{"formula": "triclinic Mg4BeSi5F30", "sg": "P-1, triclinic", "xc": "r²SCAN", "calculated band gap Eg [eV]": 8.9}
{"formula": "HgBe4Se5", "sg": "Pna21", "xc": "r²SCAN", "calculated band gap Eg [eV]": 2.6}
{"formula": "tetragonal Sc2Ag3", "sg": "I4/mmm, tetragonal", "xc": "r²SCAN", "calculated band gap Eg [eV]": 0.0}
{"formula": "orthorhombic Sr2Ga2Te5", "sg": "Pbca, orthorhombic", "xc": "r²SCAN", "calculated band gap Eg [eV]": 1.4}
{"formula": "SrCu(SO3)2", "sg": "C2/c", "xc": "r²SCAN", "calculated band gap Eg [eV]": 1.3}
{"formula": "orthorhombic Hf4PtAu2Si", "sg": "Amm2, orthorhombic", "xc": "r²SCAN", "calculated band gap Eg [eV]": 0.0}
{"formula": "tetragonal SrMn2GaGe", "sg": "I4mm, tetragonal", "xc": "r²SCAN", "calculated band gap Eg [eV]": 0.0}
{"formula": "tetragonal MgCdSi2As4", "sg": "I-4, tetragonal", "xc": "HSE06", "calculated band gap Eg [eV]": 1.9}
{"formula": "Sn3Sb2Te6", "sg": "R-3m", "xc": "r2SCAN+rVV10", "calculated band gap Eg [eV]": 0.0}
{"formula": "tetragonal V4PdGa3", "sg": "P-4m2, tetragonal", "xc": "PBEsol", "calculated band gap Eg [eV]": 0.0}
{"formula": "cubic Ti3Fe4Ge", "sg": "Im-3m, cubic", "xc": "r²SCAN", "calculated band gap Eg [eV]": 0.0}
{"formula": "CsK2As", "sg": "Fm-3m", "xc": "HSE06", "calculated band gap Eg [eV]": 1.6}